Calculated properties

We ran r2SCAN with HSE06 band edges on Au on amorphous ZrO2 (remark: a learned potential made the glass; doubtful) and found that its hole barrier is 3.01 eV.

When Mn3Co on amorphous ZrO2 is calculated with r2SCAN with HSE06 band edges (remark: a learned potential made the glass; doubtful), the hole barrier is 3.70 eV.

We ran r2SCAN+rVV10 with HSE06 band edges on Nb<sub>3</sub>B<sub>4</sub>(001) [Immm] on a CsPbCl<sub>3</sub>(110) [Pm-3m] substrate, coincidence cell 2 (remark: this method failed a lab check: a barrier's change between two metals on one substrate) and found that its hole barrier is 0.359 eV.

When CaSi on amorphous ZrO2 is calculated with r2SCAN with HSE06 band edges (remark: a learned potential made the glass; doubtful), the hole barrier is 4.34 eV.

We ran r2SCAN with HSE06 band edges on a-HfO<sub>2</sub> with an AuY metal gate (remark: a learned potential made the glass; doubtful) and found that its hole barrier is 4.39 eV.

We ran r2SCAN with HSE06 band edges on a-SiO<sub>2</sub> with a CoW metal gate (remark: a learned potential made the glass; doubtful) and found that its hole barrier is 4.87 eV.

When the a-Hf<sub>0.5</sub>Si<sub>0.5</sub>O<sub>1.22</sub>N<sub>0.52</sub>/4H-SiC interface is calculated with r2SCAN with hybrid band edges (remark: a learned potential made the glass), the hole barrier is 1.35 eV.

When a-HfO<sub>2</sub> with a Zr<sub>3</sub>W metal gate is calculated with r2SCAN with HSE06 band edges (remark: a learned potential made the glass; doubtful), the hole barrier is 4.27 eV.

When the a-Al<sub>0.5</sub>Be<sub>0.5</sub>O<sub>1.07</sub>N<sub>0.12</sub>/GaN interface is calculated with r2SCAN with hybrid band edges (remark: a learned potential made the glass), the hole barrier is 1.38 eV.

When a-HfO<sub>2</sub> with a Co<sub>3</sub>Cr metal gate is calculated with r2SCAN with HSE06 band edges (remark: a learned potential made the glass; doubtful), the hole barrier is 3.57 eV.

When the a-Sc<sub>0.6</sub>B<sub>0.4</sub>O<sub>1.5</sub>/4H-SiC interface is calculated with r2SCAN with hybrid band edges (remark: a learned potential made the glass), the hole barrier is 2.58 eV.

We ran r2SCAN with hybrid band edges on the a-Al<sub>0.6</sub>Ge<sub>0.4</sub>O<sub>1.7</sub>/GaN interface (remark: a learned potential made the glass) and found that its hole barrier is 1.87 eV.